Computed values

1. HfSnPt2S8 in C2/m, on the lattice of TiSnPt2S8: DFT-PBE mean distance to the nearest neighbour 2.439 Å, mean distance from the Hf site to its 6 nearest neighbours 2.547 Å
2. NaCaAsO4 in Pnma, on the lattice of NaMnAsO4: DFT-PBE mean distance to the nearest neighbour 1.861 Å, mean distance from the Ca site to its 6 nearest neighbours 2.305 Å
3. thortveitite-type indium germanate, -1.5% uniaxial strain along [001], other dimensions held: DFT-PBEsol mean distance to the nearest neighbour 1.817 Å, shortest distance from Ge to its first shell of neighbours 1.729 Å, longest distance from Ge to its first shell of neighbours 1.761 Å
4. hexagonal boron nitride (BN) in P6_3/mmc, no. 194, +2% biaxial strain in the (0001) plane, other dimensions held: rVV10 mean distance to the nearest neighbour 1.482 Å, shortest distance from N to its first shell of neighbours 1.482 Å, longest distance from N to its first shell of neighbours 1.482 Å
5. monoclinic As5Ga3In3Sb in Pm, no. 6, +2.25% shear strain between [001] and [010]: DFT-PBE mean distance to the nearest neighbour 2.567 Å, shortest distance from Ga to its first shell of neighbours 2.502 Å, longest distance from Ga to its first shell of neighbours 2.645 Å
6. BiGaTe3, sheet: DFT-PBE mean distance to the nearest neighbour 2.948 Å, height between the outermost atoms 7.192 Å, lattice constant a 4.225 Å, mean distance from the Ga site to its 6 nearest neighbours 2.930 Å
7. Fe2W in P63/mmc, +3.6% shear strain between [0001] and [1-100]: DFT-PBEsol (remark: doubtful) mean distance to the nearest neighbour 2.408 Å, shortest distance from W to its first shell of neighbours 2.657 Å, longest distance from W to its first shell of neighbours 2.899 Å
8. orthorhombic Ag6Cl5I in Cmmm, no. 65, on the lattice of Na6Cl5I: DFT-PBEsol mean distance to the nearest neighbour 2.773 Å, mean distance from the Ag site to its 6 nearest neighbours 2.889 Å
9. rhombohedral C2TiV in R-3m, no. 166, -3% biaxial strain in the (11-20) plane, other dimensions held: DFT-PBE mean distance to the nearest neighbour 2.044 Å, shortest distance from C to its first shell of neighbours 2.031 Å, longest distance from C to its first shell of neighbours 2.113 Å
10. trigonal CoCuNb2Sn2 in P3m1, no. 156, +4.5% uniaxial strain along [1-100], other dimensions held: DFT-PBEsol mean distance to the nearest neighbour 2.630 Å, shortest distance from Cu to its first shell of neighbours 2.568 Å, longest distance from Cu to its first shell of neighbours 2.920 Å
11. WSnSe4 in P3m1, on the lattice of WSnS4: r2SCAN+rVV10 mean distance to the nearest neighbour 2.577 Å, mean distance from the Se site to its 3 nearest neighbours 2.578 Å
12. orthorhombic manganese dioxide (MnO2) in Pnnm, no. 58, +3% uniaxial strain along [001], other dimensions held: DFT-PBEsol mean distance to the nearest neighbour 1.890 Å, shortest distance from O to its first shell of neighbours 1.890 Å, longest distance from O to its first shell of neighbours 1.891 Å
13. fluorite cadmium fluoride, on the lattice of CaF2: DFT-r2SCAN mean distance to the nearest neighbour 2.355 Å, mean distance from the Cd site to its 8 nearest neighbours 2.355 Å
14. orthorhombic Ba5In4S7Te4 in Imm2, no. 44, +2% biaxial strain in the (001) plane, other dimensions held: DFT-PBEsol mean distance to the nearest neighbour 2.716 Å, shortest distance from In to its first shell of neighbours 2.440 Å, longest distance from In to its first shell of neighbours 2.813 Å
15. CaTiO3 in Pm-3m, on the lattice of PbTiO3: DFT-PBEsol mean distance to the nearest neighbour 2.123 Å, mean distance from the Ca site to its 12 nearest neighbours 2.773 Å
16. ScGaTe3 in P3m1, on the lattice of ScInTe3: r2SCAN+D3(BJ) mean distance to the nearest neighbour 2.777 Å, mean distance from the Ga site to its 6 nearest neighbours 2.935 Å
17. tetragonal hafnium germanate (HfGeO4) in I-4m2, no. 119, on the lattice of HfSiO4: DFT (LDA) mean distance to the nearest neighbour 1.861 Å, mean distance from the Ge site to its 6 nearest neighbours 1.856 Å
18. trigonal ordered WSe0.5Te1.5 in P3m1, no. 156, -2.4% biaxial strain in the (0001) plane, other dimensions held: PBE+D3(BJ) mean distance to the nearest neighbour 2.650 Å, shortest distance from W to its first shell of neighbours 2.541 Å, longest distance from W to its first shell of neighbours 2.711 Å
19. hexagonal Ge2Mo3SiTi3 in P-62m, no. 189, on the lattice of Ti3Co3SiGe2: DFT-PBE mean distance to the nearest neighbour 2.437 Å, mean distance from the Mo site to its 12 nearest neighbours 2.661 Å
20. hexagonal GST in P-3m1, no. 164, on the lattice of Ge2Bi2Te5: r2SCAN+rVV10 mean distance to the nearest neighbour 3.001 Å, mean distance from the Sb site to its 6 nearest neighbours 3.104 Å
21. cubic FeMn in Pm-3m, no. 221, +3% uniaxial strain along [111], other dimensions held: DFT-PBEsol mean distance to the nearest neighbour 2.409 Å, shortest distance from Fe to its first shell of neighbours 2.409 Å, longest distance from Fe to its first shell of neighbours 2.473 Å
22. Li2GaAlO4 in C2/m, +2% biaxial strain in the (001) plane, other dimensions held: DFT-PBE mean distance to the nearest neighbour 2.004 Å, shortest distance from Al to its first shell of neighbours 1.941 Å, longest distance from Al to its first shell of neighbours 1.975 Å
23. NbS2Te2W, 2D form, +0.5% biaxial strain in its plane: DFT-r2SCAN mean distance to the nearest neighbour 2.532 Å, height between the outermost atoms 3.341 Å, shortest distance from Nb to its first shell of neighbours 2.444 Å, longest distance from Nb to its first shell of neighbours 2.806 Å
24. rhombohedral SSe5Sn3 in R3, no. 146, +1.5% biaxial strain in the (0001) plane, other dimensions held: PBE+D3(BJ) mean distance to the nearest neighbour 2.688 Å, shortest distance from Sn to its first shell of neighbours 2.627 Å, longest distance from Sn to its first shell of neighbours 2.754 Å